First-principles data

boron nitride (F-43m, No. 216), iron substitutional on boron; DD-RSH-CAM; distance between Fe and its nearest neighbor N in the -1 charge state: 1.83 angstrom; displacement of Fe from the lattice site in charge state -1: 0.00 angstrom
anosovite-type tritantalum pentanitride, iron substitutional on tantalum, Wyckoff 4c, CN = 6 (N), d_avg = 2.08 Å; r²SCAN; distance between Fe and its nearest neighbor N in the +4 charge state: 1.91 angstrom; displacement of Fe from the lattice site in charge state +4: 0.38 angstrom; distance between Fe and its nearest neighbor N in the -3 charge state: 2.01 angstrom; displacement of Fe from the lattice site in charge state -3: 0.08 angstrom
gallium mononitride, iron substitutional on gallium; HSE06; distance between Fe and its nearest neighbor N in the +1 charge state: 1.92 angstrom; displacement of Fe from the lattice site in charge state +1: 0.01 angstrom; distance between Fe and its nearest neighbor N in the -1 charge state: 2.02 angstrom; displacement of Fe from the lattice site in charge state -1: 0.01 angstrom
β-trisilicon tetranitride, iron interstitial; HSE06 (remark: this charge state isn't settled); distance between Fe and its nearest neighbor N in the +2 charge state: 2.37 angstrom; distance between Fe and its nearest neighbor N in the 0 charge state: 2.45 angstrom; distance between Fe and its nearest neighbor N in the -3 charge state: 2.08 angstrom
GaAl₇N₈ (Cm, No. 8), iron substitutional on gallium, alloy with ordered site occupancies; HSE06; distance between Fe and its nearest neighbor N in the +1 charge state: 1.88 angstrom; displacement of Fe from the lattice site in charge state +1: 0.02 angstrom; distance between Fe and its nearest neighbor N in the 0 charge state: 1.95 angstrom; displacement of Fe from the lattice site in charge state 0: 0.01 angstrom; distance between Fe and its nearest neighbor N in the -1 charge state: 2.02 angstrom; displacement of Fe from the lattice site in charge state -1: 0.01 angstrom